PET-OMat-S (machine-learned potential) predicts that MgZnC$_2$N$_4$ (R$\bar{3}$m) has a C44 of 9.32 GPa and a ν (Hill average) of 0.359.
PET-OMat-S (machine-learned potential) gives MnFe$_2$Al$_4$ (R$\bar{3}$m) a C44 of 23.38 GPa, a ν (Hill average) of 0.337, an isotropic aggregate V$_P$ of 6.198 km/s, an aggregate shear-wave velocity V$_S$ of 3.074 km/s and a Debye temperature from elastic constants of 430.8 K.